Computed values

formula & case & theory & remark & result \\
\hline
near-interface Ge vacancy, HfO$_{2}$/SiO$_{2}$ on (001) Si$_{0.5}$Ge$_{0.5}$ strained to the Si lattice & 1.7 Å into the Si0.5Ge0.5 from interface 1, the upper (001) face of Si0.5Ge0.5 against SiO2, at a site bonded to 4 Si, Fermi level at the VBM of Si0.5Ge0.5, against Ge & HISS & one site in one model; a nearby site is lower; a lower state of another sort isn't counted; includes a wider rearrangement of the stack; not converged with the cell's size; not checked against measurements & defect formation energy in charge state -2 4.98 eV \\
single germanium vacancy near the boundary between SiO$_{2}$ and (001) Si$_{0.5}$Ge$_{0.5}$ pseudomorphically strained to silicon & 9.0 Å into the Si0.5Ge0.5 from interface 2, at a site bonded to 2 Ge + 2 Si, Fermi level at the VBM of Si0.5Ge0.5, against Ge & hybrid DFT (HSE06) & one site in one model; not converged with the cell's size; not checked against measurements & defect formation energy in charge state -1 3.57 eV \\